Computed values

At the PBEsol level, Al3 Ga1 P4 (P-43m) shows a formation energy of -0.53 eV per atom.
At the PBE level, the (110) surface of IrPtCoAl3 (P4mm) (8.1 Å film) shows a density of electronic states g(E) within roughly 0.2 eV on either side of the Fermi level of 0.618 states/eV per atom.
According to r2SCAN, zirconium incorporated on the bismuth sublattice (Zr(Bi)) in Bi1 Sb1 Sn1 Te4 (R3m) (1 in 4) has a theoretical largest spacing between adjacent energy levels near the Fermi level of 0.741 eV and a theoretical HOMO-LUMO energy gap ΔEHL of 0.000 eV.
At the PBEsol level, the rutile GeO2 (001) surface (P42/mnm) (11.6 Å film) shows a surface energy per unit area of 2.18 J m⁻².
At the LDA level, Mo1 Si4 W1 (Cmmm) shows a lattice parameter a of 4.497 Å, a unit-cell edge length b of 7.775 Å and a unit-cell edge length c of 4.497 Å.
According to PBE0@PBE, the scheelite-type HfGeO4 (001) surface (7.9 Å film) has a CBM depth below vacuum of 3.13 eV.
According to PBEsol, a (100) film of Al3 Cu1 La1 (about 8 Å thick) has a work function of 3.96 eV.
According to HSE06@PBE, a sheet of Ge6 S3 Se5 Sn2 (Pm) (2 layers) (remark: doubtful: the reference from which the result counts may be unsound) has a valence band maximum below the vacuum level of 4.89 eV.